C11H20N2O3 (P1), at 4 GPa; r2SCAN+D4 (remark: doubtful); hole mass (harmonic mean over directions): 3.445 m_e
ordered Mg0.5Hg0.25Zn0.25Se0.25Te0.75 (Amm2, orthorhombic); r2SCAN (remark: doubtful); hole mass (harmonic mean over directions): 0.256 m_e
Ag2SnCl6 (R-3, rhombohedral), -1% biaxial strain in the (0001) plane; mTASK (remark: doubtful); hole mass (harmonic mean over directions): 2.893 m_e
Ga2S2Te (I41md, tetragonal); TASK; hole mass (harmonic mean over directions): 1.925 m_e
C5FeO5 (C2/c), at 2 GPa; SOGGA (remark: doubtful); hole mass (harmonic mean over directions): 5.181 m_e
ordered Mg0.5Zn0.5MoO4 (P2, monoclinic); PBEsol (remark: doubtful); hole mass (harmonic mean over directions): 2.282 m_e
zirconium germanate (P4/nbm, tetragonal); rev-vdW-DF2 (remark: doubtful); hole mass (harmonic mean over directions): 3.116 m_e
C6H4F8N2O6 (P-1, triclinic), -0.8% biaxial strain in the (100) plane; r2SCAN+rVV10 (remark: doubtful); hole mass (harmonic mean over directions): 4.658 m_e
Ga2STe2 (C2/m, monoclinic); rev-vdW-DF2; hole mass (harmonic mean over directions): 0.351 m_e
Ge2SnSSe2 (C2, monoclinic), C2 order with 56% unlike pairs; LAK (remark: doubtful); hole mass (harmonic mean over directions): 0.137 m_e
Sr3In2O5Se (P4/mmm, tetragonal); r2SCAN (remark: doubtful); hole mass (harmonic mean over directions): 1.113 m_e
LuScTl2Se4 (P2/m, monoclinic); PBEsol; hole mass (harmonic mean over directions): 0.213 m_e; shear modulus (Hill average): 28.31 GPa; Young's modulus (Hill average): 71.03 GPa; Poisson's ratio (Hill average): 0.254; longitudinal speed of sound in a polycrystal: 3.370 km/s
87R-silicon carbide, +2.4% biaxial strain in the (0001) plane, other dimensions held; r2SCAN+D4 (remark: doubtful: the result may have an error that comes from the set-up or the analysis); hole mass (harmonic mean over directions): 0.573 m_e [lab value: unstrained SiC (6H, P63mc): hole mass 1 m_e (single overall value)]
4H-zinc sulfide (P63mc, hexagonal), +3.6% shear strain between [0001] and [1-100]; optB88-vdW; hole mass (harmonic mean over directions): 0.434 m_e; energy relative to the unstrained cell: 2.038 meV/atom; shear stress: 0.920 GPa [lab value: unstrained ZnS (phase not stated): hole mass 0.59 m_e]
Ba2AlNbO6 (Fm-3m), -1% biaxial strain in the (111) plane; mBEEF (remark: doubtful: the result may have an error that comes from the set-up or the analysis); hole mass (harmonic mean over directions): 1.309 m_e
K2NaBi (P63/mmc, hexagonal); r2SCAN+D4; hole mass (harmonic mean over directions): 0.618 m_e